Computed values

Crystal & Space group & System & Method & Remark & Result \\
\hline
Sc4Pt2PdCu & R-3m & Ag_Pt center, 1-in-8 replacement & mBEEF & doubtful: it includes the strain energy of another functional's geometry & ΔE_sub 2.1 eV \\
TiV5W2 & I4/mmm & Sc substituting for Ti, 1 in 4 & MACE-MPA-0 (machine-learned potential) & - & ΔE_sub 1.2 eV \\
Hf4S7Se & - & V_Hf^× center (site 2 of 4) in a sheet, relative to the pure elements, supercell of 36 atoms & GGA-PBEsol & doubtful: the cell, or its vacuum, may be too small for this result & formation energy 7.9 eV \\
ZrTa2NbN4 & P4mm & Sn substituting for Zr, 1 in 4 & HSE & doubtful: the cell isn't fully relaxed & ΔE_sub 6.9 eV \\
Ti2NbC & C2/m & (100) surface, 9.9 Å film & r²SCAN & - & density of states within about 0.2 eV of the Fermi energy 1.013 states/eV per atom \\
B2 VRu & Pm-3m & Sc_V center, 1-in-16 replacement & r²SCAN & - & density of states within about 0.4 eV of the Fermi energy 1.403 states/eV per atom \\
V4MnAl & P4/mmm & Nb substituting for V (next to 4 Al, 1 Mn and 9 V), 1 in 16 & vdW-DF-cx & - & density of states within about 0.4 eV of the Fermi energy 1.064 states/eV per atom \\
Hf2Ti2SnS10 & C2/m & nanosheet, 2 monolayers & rev-vdW-DF2 & - & theoretical band gap 0.6 eV \\
Na2PdH6 & Fm-3m & (111) face, thickness t = 16.7 Å & WC & - & theoretical minimum vertical band gap 3.143 eV \\
Ir5In2Sn5 & I4mm & In_Ir^× center (9-fold site), relative to the pure elements, supercell of 36 atoms & GGA-PBEsol & - & formation energy 2.2 eV \\
Hf3Si & - & (100) film, about 11 Å thick, with Mn for the outermost Hf & r²SCAN & - & density of states within about 0.2 eV of the Fermi energy 0.678 states/eV per atom; spin polarization around the Fermi energy -5.42 %; max. atomic spin moment m_s 4.158 Bohr magnetons \\
CsAgCdTe2 & I-4m2 & Zn_Cd center, 1-in-5 replacement & HSE & - & theoretical widest DOS gap near the Fermi level E_F 1.750 eV; theoretical E_LUMO − E_HOMO 1.750 eV \\
MgVN2 & R-3m & (11-20) surface, 4.3 Å film & HSE & doubtful: this k-mesh is coarse for a metal & conduction band minimum below the vacuum level 3.3 eV \\
Nb2Pt & - & (101) film, about 12 Å thick, with Hf for the outermost Nb & r²SCAN & - & density of states within about 0.2 eV of the Fermi energy 0.996 states/eV per atom \\
CsO4Br & I4_1/amd & (001) face, thickness t = 14.8 Å & BLYP & doubtful: it includes the strain energy of another functional's geometry & surface energy γ 0.0 J/m^2 \\
Ta4CrC4 & I4/m & - & GGA-PBEsol & - & mean atomic volume 11 Å³ per atom \\